Simulation summary

Fe2Co2NiAl5 (R3m) by r2SCAN -> theoretical band gap Eg 0.00 eV
Cs4Ni2Te5S (P1) by r²SCAN+rVV10 -> E_f -0.80 eV atom⁻¹
Mg3Mo2F12(1 1 0) surface (P-421m) by r2SCAN -> CO adsorption energy with the functional used in this calculation -1.66 eV, internal bond length r of CO(ads) 1.129 angstrom
NbO(AsO4) (Pnma), neutral oxygen vacancy (VO), O-rich by r2SCAN -> defect formation enthalpy ΔHf 2.28 eV
LuBi3O6 (Cm) by r²SCAN+U -> atomic volume 16.4 Å³/atom
SrSi4O9 (P-6c2) by HSE06 with spin-orbit coupling where it matters, over all directions -> electron effective mass m* 0.54 m0
LiMn2As (P-4m2) by r2SCAN -> E_f -0.19 eV atom⁻¹
cubic SnO2 (Pa-3) by the study of doping limits (r²SCAN, against HSE06's band edges) -> n-type doping limit below the CBM -2.32 eV, p-type doping limit relative to the valence band maximum 1.30 eV